Calculated properties

1. HfZrPtSe6 (Cm), sheet, 2 layers: LAK ionization potential 5.69 eV
2. bismuth indate (R3c), (11-20) surface plane, 11.7 Å thick: HISS+SOC ionization potential 7.25 eV
3. HfTiSe4 (Imma), (110) surface, 5.2 Å film: HISS ionization potential 6.34 eV
4. Sr2TiO3F2 (P4/nmm), (100) surface plane, 3.8 Å thick: r2SCAN ionization potential 6.39 eV
5. BaMgS2 (Pnma), (100) surface, 10.7 Å film: r2SCAN ionization potential 5.27 eV
6. stannite-type Cu2HgSiTe4, (100) surface plane, 6.1 Å thick: HSE12 ionization potential 5.55 eV
7. β-germanium(IV) nitride (P63/m), (10-10) surface plane, 13.9 Å thick: HSE06 ionization potential 7.75 eV
8. CsLiHgF6 (P312), (11-20) surface plane, 10.9 Å thick: MS-PBEl (remark: doubtful: the cells may differ in a second way, such as a distortion that only some of them made, so their differences needn't come from the stated change) ionization potential 7.58 eV
9. Mg2ZnO3, (001)-oriented film, approx. thickness: 13 Å, orientation: {100} (parent cubic basis), substitution: Hg for outermost Zn: HSE06 ionization potential 3.39 eV
10. ilmenite zinc metastannate, (10-11) surface plane, 17.5 Å thick: vdW-DF-C09 ionization potential 6.69 eV
11. SnSeS, two-dimensional (2D) nanosheet: LDA ionization potential 6.27 eV
12. SrSnS2 (P21/m), (100) surface plane, 8.4 Å thick: r2SCAN ionization potential 4.59 eV
13. FrK2As (Fm-3m), (110) surface plane, 5.9 Å thick: r²SCAN+D4 ionization potential 1.84 eV
14. CuGaOS (P21/c), (110) surface plane, 8.9 Å thick: HSEsol ionization potential 6.09 eV
15. Mg2GeO4 (Fddd), (001) surface, 10.8 Å film: PBEsol ionization potential 6.77 eV
16. RhGaSe3 (P21/m), sheet, 3 layers: sX-LDA ionization potential 6.14 eV
17. ZrTeS4 (C2/m), two-dimensional (2D) nanosheet, 2-layer-thick film: HSE06+D3 ionization potential 6.24 eV
18. AuSbTe (C2/c), (110) surface, 8.4 Å film: PBEsol ionization potential 4.80 eV
19. RbAmO2F2 (R-3m), (11-20) surface plane, 6.3 Å thick: PBEsol ionization potential 3.66 eV
20. Li3LaAs2 (P-3m1), (10-10) surface plane, 18.7 Å thick: AM05 ionization potential 3.68 eV
21. SrSbO2Cl (P21/m), (010) surface plane, 12.5 Å thick: r2SCAN ionization potential 5.50 eV
22. RhTeBr, S substituting for Br in a sheet, 1 in 12: r²SCAN+D3(BJ) (remark: doubtful) ionization potential 5.55 eV
23. KScSeTe (R3m), (11-20) surface plane, 8.2 Å thick: HSE03 ionization potential 4.84 eV
24. MgCu2Se2 (R-3m), (11-20) surface plane, 11.7 Å thick: r2SCAN ionization potential 4.97 eV